antiperovskite Sr3BiN(100)/cubic ZnS(100) heterojunction, lattice match 2 by r2SCAN+rVV10 with HSE06 band edges => VBM of Sr3BiN relative to ZnS 2.55 eV, CBM of Sr3BiN relative to ZnS -0.128 eV
orthorhombic Sr2Si(100)/rhombohedral Al2O3(01-12) heterojunction by r2SCAN+rVV10 with HSE06 band edges => VBM of Sr2Si relative to Al2O3 4.61 eV, CBM of Sr2Si relative to Al2O3 -2.79 eV